Simulation summary

r²SCAN gives SnGa<sub>2</sub>La<sub>8</sub> (space group C2/m) a n(La 5d) per atom summed over filled states of 2.3, a barycentre of the filled part of the La 5d band referenced to the Fermi energy of -1.23 eV, a n(La 4f) per atom summed over filled states of 0.1, a barycentre of the filled part of the La 4f band referenced to the Fermi energy of -0.83 eV, a n(Ga 4s) per atom summed over filled states of 1.2 and a barycentre of the filled part of the Ga 4s band referenced to the Fermi energy of -5.86 eV. r²SCAN predicts that Li<sub>2</sub>Si<sub>2</sub>O<sub>5</sub> (space group Ccc2) has a mean atoms-in-molecules (AIM) basin volume for Li of 3.0 Å3, a mean atoms-in-molecules (AIM) basin volume for Si of 2.8 Å3 and a mean atoms-in-molecules (AIM) basin volume for O of 18.0 Å3. r²SCAN predicts that Sn<sub>3</sub>Pd<sub>4</sub>Ba<sub>2</sub>Ge (space group P-4m2) has a width of the energy range where the principal components of Re ε differ in sign of 0.00 eV and an average interband dielectric loss factor ε″ over the 800–2500 nm band of 39. r²SCAN gives SnGaZn (space group F-43m) an average net Bader charge per Zn atom of -0.08 e, an average net Bader charge per Ga atom of 0.04 e and an average net Bader charge per Sn atom of 0.04 e.